{"compound": "CdGa2Se4", "space_group": "I-4", "system": "at the lattice parameters of CdGa2S4", "method": "HSE06@PBE", "calculated direct band gap [eV]": 2.450, "measured": "unstrained CdGa2Se4 (I-4): smallest direct gap 2.43 eV (optical absorption)"}
{"compound": "Se", "space_group": "P3121", "method": "WC", "calculated direct band gap [eV]": 0.260, "measured": "Se (β, P21/c): band gap 1.74 eV"}
{"compound": "CoNiSi2", "space_group": "Pmc21", "method": "LDA", "density of states N(E) averaged over approximately E_F ± 0.2 eV [states/eV per atom]": 0.350}
{"compound": "InB3N4", "space_group": "R3m", "system": "pressure: 3 GPa", "method": "PET-OMat-S (machine-learned potential)", "average volume per atom [Å3/atom]": 8}
{"compound": "rhombohedral BaTiO3", "system": "+3% biaxial strain parallel to (0001), zero out-of-plane strain", "method": "PET-MAD-S 1.6+D3(BJ) (machine-learned potential)", "E(ε) − E(0) [meV atom⁻¹]": 21.08, "mean in-plane normal stress in the tension-positive convention [GPa]": 8.057}
{"compound": "In2AlAs2Sb", "space_group": "P3m1", "system": "pressure: 3 GPa", "method": "r²SCAN", "ΔV/V [%]": -4.788}
{"compound": "GeHf2N4", "space_group": "Pm", "method": "GGA-PBEsol", "remark": "doubtful: it includes the strain energy of another functional's geometry", "formation enthalpy [eV/atom]": -1.1}
{"compound": "ordered Ge0.25Si0.75O2", "space_group": "C2/m", "method": "MACE-MPA-0 (machine-learned potential)", "Hill shear modulus [GPa]": 182.2, "Young's modulus (Voigt–Reuss–Hill average) [GPa]": 443.4, "Poisson's ratio (Voigt–Reuss–Hill average)": 0.217, "longitudinal wave velocity of the polycrystalline aggregate [km s⁻¹]": 10.42, "transverse sound velocity v_t of the polycrystalline aggregate [km s⁻¹]": 6.263, "elastic Debye temperature θ_D [K]": 1011}